With GGA-PBEsol, we obtain for ordered CuGa$_{0.5}$Al$_{0.5}$Se$_2$ (#39) (under biaxial strain of +3.6% in the (001) plane) an energy relative to the unstrained structure of 12.48 meV per atom and an avg. in-plane stress (+ = tension) of 2.509 GPa. Calculations on Ga$_6$As$_3$P$_2$Sb (#8) (+1% uniaxial strain parallel to [001]) with PET-MAD-S 1.6 (machine-learned potential) yield an energy relative to the unstrained structure of 0.870 meV per atom and a longitudinal stress in uniaxial tension (+) or compression (−) of 1.177 GPa. With PET-OMat-S (machine-learned potential), we obtain for ScGaAl2O6 (P-3m1) (+3% uniaxial strain along [0001]) an energy relative to the unstrained structure of 7.412 meV per atom and a longitudinal stress in uniaxial tension (+) or compression (−) of 7.582 GPa. Calculations on ordered Sn$_{0.5}$Si$_{6.5}$Pb (#111) (under biaxial strain of -1.2% in the (001) plane) with SG4 yield an energy relative to the unstrained structure of 2.677 meV per atom and an avg. in-plane stress (+ = tension) of -1.599 GPa. Calculations on TaW3 (Immm) (-3% biaxial strain in the (100) plane) with EAM (force field) yield an energy relative to the unstrained structure of 41.48 meV per atom and an avg. in-plane stress (+ = tension) of -13.42 GPa. Calculations on Cr (#229) (under biaxial strain of -1% in the (001) plane) with PET-MAD-S 1.6 (machine-learned potential) yield an energy relative to the unstrained structure of 3.034 meV per atom and an avg. in-plane stress (+ = tension) of -4.394 GPa. With vdW-DF-cx, we obtain for TiNbN$_2$ (#123) (under biaxial strain of -1.6% in the (001) plane) (remark: doubtful) an energy relative to the unstrained structure of 12.65 meV per atom. Calculations on Zr$_2$HfPdSi$_4$ (#6) (+1.2% uniaxial strain parallel to [100]) with MACE-MPA-0 (machine-learned potential) yield an energy relative to the unstrained structure of 1.191 meV per atom and a longitudinal stress in uniaxial tension (+) or compression (−) of 1.805 GPa.